crystal	symmetry	theory	K$_{0}$ [GPa]
Sc2S3-type Lu$_{2}$Se$_{3}$	-	DFT (r2SCAN)	48
Co$_{2}$CaO$_{4}$	Pmmn	r2SCAN+U	164
La$_{4}$GeS$_{3}$	I4/mmm	DFT (r2SCAN)	75
Cr$_{3}$Ta$_{2}$Si	P6$_{3}$/mmc	r2SCAN+rVV10	261
La$_{3}$SbN$_{2}$	Pmmn	DFT (r2SCAN)	69
Y$_{2}$BaF$_{8}$	C2/m	DFT (r2SCAN)	89
Y2Sn3Sb	I41/amd	r2SCAN+rVV10	65
SiAs$_{4}$Se$_{8}$	C2	r2SCAN+rVV10	9
Cu$_{4}$Nb$_{5}$Si$_{4}$	I4/m	DFT (r2SCAN)	194
antiperovskite Sm$_{3}$InN	-	DFT (r2SCAN)	86
BeZnSi$_{2}$N$_{4}$	I$\bar{4}$	DFT (r2SCAN)	224
FeUSi	Pnma	DFT (r2SCAN)	88
Ag$_{2}$GeTe$_{3}$	Imm2	r2SCAN+rVV10	47
AuAsO$_{4}$	C2/c	r2SCAN+U	28
ZnCN$_{2}$	I$\bar{4}$2d	DFT (r2SCAN)	79
Pb$_{2}$O$_{3}$	P2$_{1}$/c	DFT (PBEsol)	77
MnMo$_{5}$	P4/mmm	DFT (r2SCAN)	222
MgSc$_{3}$C$_{4}$	Immm	DFT (r2SCAN)	146
Ag$_{2}$GeS$_{3}$	Cc	DFT (r2SCAN)	37
KSbSe2	P-1	r2SCAN+rVV10	21
Ac$_{5}$Sb$_{4}$Te	Immm	r2SCAN+rVV10	54
HfTaSe	P4/nmm	r2SCAN+rVV10	79
2H-NbLiSe$_{2}$	P6$_{3}$/mmc	r2SCAN+rVV10	75
GaZnAgTe$_{3}$	P$\bar{4}$	r2SCAN+rVV10	50